DFT results

Q: What does PBEsol give for Ni2CuSn (R3m, no. 160)?
A: The formation energy is -0.14 eV/atom.

Task: estimate the r2SCAN result for YInGa2O6 (P-3m1) (remark: doubtful: it includes the strain energy of another functional's geometry).
Answer: formation energy -2.45 eV/atom

Task: estimate the PBE result for InGaAlSb3 (P3m1, no. 156).
Answer: volume 32.6 Å³/atom

Q: What does PBEsol give for MnSe2 (Pa-3, no. 205) (+3% isotropic strain within the (001) plane) (remark: not the ground state)?
A: The net magnetic moment is 0.35 μB/atom.
Measurements on MnSe2 (P-3m1) find a saturation moment per atom of 1.3 μB (monolayer, film, approximate, MBE-grown on GaSe-seeded GaAs).

Q: What does PBE give for Mg2CdZnO4 (R-3m)?
A: The calculated band gap is 1.85 eV.

Q: What does EAM (force field) give for Ti3MoCo2 (Fmm2, no. 42) (under uniaxial strain of +1% in the [100] direction)?
A: The volume is 15.2 Å³/atom.

Q: What does PET-OMAD-S (machine-learned potential) give for TiAl3-type TaGa3 (-1% isotropic strain within the (001) plane)?
A: The lowest optical phonon at the zone centre (negative if imaginary) is 92.21 cm⁻¹.

Task: estimate the SevenNet-0 (machine-learned potential) result for Mn6RuPdN2 (P4/mmm, no. 123) ((001) biaxial strain, ε_∥ = +1.5%, ε_⊥ = 0).
Answer: energy relative to the unstrained cell 1.523 meV/atom and mean in-plane stress, positive in tension 1.285 GPa

Q: What does PET-OMAD-S (machine-learned potential) give for In4Al2As5Sb (Cm, no. 8) (+2% isotropic strain within the (100) plane)?
A: The energy relative to the unstrained cell is 7.103 meV/atom and the mean in-plane stress, positive in tension is 2.045 GPa.

Q: What does PBE give for ZnAl (R-3m, no. 166) (remark: without LO-TO splitting)?
A: The highest zone-center phonon frequency is 268 cm-1.

Q: What does HSE06 give for ScIn2GaN4 (Cm, no. 8) (at 2.5 GPa)?
A: The calculated smallest direct gap is 2.177 eV.

Task: estimate the WC result for ordered Mg0.75Zn0.25O (Pm-3m, no. 221) ([001], [110] shear strain component = +1.5%).
Answer: mean electron effective mass 0.28 m_e

Task: estimate the PBEsol result for ordered AlP0.6As0.4 (I-4m2, no. 119).
Answer: lowest optical phonon at the zone centre (negative if imaginary) 79.44 cm⁻¹ and long-wavelength refractive index (mean over directions) 2.962

Task: estimate the PBE result for Sn2CdZnO4 (Pm, no. 6).
Answer: volume 16.9 Å³/atom

Task: estimate the PBE result for AuCu2In (F-43m, no. 216).
Answer: density of states within about 0.2 eV of the Fermi level 0.274 states/eV per atom and mean Fermi velocity 12.64 10⁵ m/s

Task: estimate the PBE result for NaCoF4 (Cmmm, no. 65) (-0.5% isotropic strain within the (001) plane).
Answer: largest spin moment on one atom 3.195 μB

Q: What does r2SCAN give for ZrWSi2 (Pmmm, no. 47) (remark: doubtful: the k-mesh, or the interpolation on it, may be too coarse)?
A: The density of states within about 0.2 eV of the Fermi level is 0.514 states/eV per atom.

Task: estimate the PET-OMat-S (machine-learned potential) result for VHfCN (R3m, no. 160).
Answer: lowest optical phonon at the zone centre (negative if imaginary) 137.7 cm⁻¹

Task: estimate the PET-OMAD-S (machine-learned potential) result for A15 Mo3Ga (Pm-3n) (-1.2% biaxial strain in the (110) plane).
Answer: energy relative to the unstrained cell 5.850 meV/atom and mean in-plane stress, positive in tension -5.316 GPa

Task: estimate the rigid-ion Morse (force field) result for TiSiO4 (F-43m).
Answer: bulk modulus 109 GPa

Task: estimate the PBE result for WMoSiN (Pmm2, no. 25) (under uniaxial strain of +1% in the [010] direction).
Answer: volume 13.0 Å³/atom

Task: estimate the MACE-MPA-0 (machine-learned potential) result for Fe8PtNi3 (P-3m1, no. 164) (remark: without LO-TO splitting).
Answer: highest zone-center phonon frequency 216 cm-1

Task: estimate the PET-MAD-S 1.6 (machine-learned potential) result for NaCsGeH6 (F-43m).
Answer: shear modulus (Hill average) 4.11 GPa, Young's modulus (Hill average) 11.55 GPa, elastic constant C11 22.78 GPa, elastic constant C12 18.89 GPa, elastic constant C44 6.74 GPa and Poisson's ratio (Hill average) 0.405

Q: What does PBEsol give for HfTi2N3 (I4/mmm)?
A: The calculated band gap is 0.00 eV.

Task: estimate the PBE0 result for MnNiF4 (Cmmm).
Answer: net magnetic moment 0.50 μB/atom

Q: What does optB88-vdW give for Mo2V2S7Se (Pm) (remark: doubtful: it includes the strain energy of another functional's geometry)?
A: The formation energy is -1.04 eV/atom.

Q: What does PBE give for CdZn5O6 (P-4m2)?
A: The calculated smallest direct gap is 0.339 eV.

Task: estimate the HSEsol result for HfZrTi2O8 (P-4m2, no. 115) (-2.4% isotropic strain within the (110) plane).
Answer: calculated band gap 3.58 eV

Q: What does PBE give for ordered Hf0.5Ti0.5O2 (P-4m2, no. 115) (at 3 GPa) (remark: doubtful)?
A: The mean electron effective mass is 1.10 m_e.

Task: estimate the HSE06@PBE result for a sheet of W2Se3S.
Answer: calculated smallest direct gap 2.076 eV

Task: estimate the PBEsol result for AlGa2As3 (I-4m2, no. 119) (keeping the AlGa2P3 lattice).
Answer: hole mass (harmonic mean over directions) 0.187 m_e

Task: estimate the PET-OMat-S (machine-learned potential) result for Mn6GaGe (P4/mmm).
Answer: shear modulus (Hill average) 60.60 GPa, Young's modulus (Hill average) 159.2 GPa, elastic constant C11 278.6 GPa, elastic constant C12 22.81 GPa, elastic constant C13 127.2 GPa and elastic constant C33 171.0 GPa